Simulation summary

## PS3Zn (space group C2/m, #12)
PBE+D3(BJ) results
electron band mass: 0.29 m_e

## tantalum disulfide, 2D sheet, +1% in-plane biaxial strain
GGA-PBE results
lattice parameter a: 3.373 angstrom
thickness d from the bottommost to the topmost atom: 3.110 angstrom

## C3Ge6Si (space group Cm, #8)
GGA-PBE results
remark: doubtful: it includes the strain energy of another functional's geometry
E_f: 0.48 eV atom⁻¹

## Cr7W6 (space group R-3m, #166), (10-11) facet, d_slab = 12.4 Å
r²SCAN results
remark: doubtful
WF: 4.45 eV

## Al2AsGaP2 (space group Imm2, #44), (0 1 0) facet, d_slab = 5.9 Å
HSE06@PBE results
EA: 4.78 eV

## O3TiV (space group R3c, #161)
revPBE results
remark: doubtful: it includes the strain energy of another functional's geometry
E_f: -2.54 eV atom⁻¹

## BiCsF4 (space group R-3m, #166)
GGA-PBEsol results
lattice parameter a: 4.190 angstrom
c-axis length: 23.15 angstrom
ρ: 5.914 g/cm3
mean nearest-neighbour (NN) spacing: 2.421 angstrom
Cs–neighbour distance averaged over the 6 closest atoms: 2.914 angstrom

## Zintl phase sodium thallide, (0 0 1) facet, d_slab = 3.7 Å
PET-MAD-S 1.6 (machine-learned potential) results
surface formation energy: 0.38 J m⁻²